Computed values

With DFT (PBEsol), we obtain for Bi1 In1 La1 Se4 Tl1 (space group #10) a computed band gap of 0.00 eV.